Computed values

## polar Pca2₁ phase of HfO2 with 6.25 cat.% Y and compensating vacancies on 1.56% of O sites, (111) film at -2% biaxial strain, one quasi-random Hf30Y2O63 cell, uniform polarization reversal through the tetragonal structure
r²SCAN+rVV10 results
mean travel of the anions relative to the cations: 0.555 Å
effective charge of an anion over its travel: -1.95 e

## polar Pca2₁ phase of Hf0.5Zr0.5O2 with 12.5 cat.% Sc and compensating vacancies on 3.12% of O sites, (001) film at -2% biaxial strain, one quasi-random Hf14Zr14Sc4O62 cell, uniform polarization reversal through the tetragonal structure
r²SCAN+rVV10 results
remark: the polar phase is strongly distorted
mean travel of the anions relative to the cations: 0.450 Å
effective charge of an anion over its travel: -2.04 e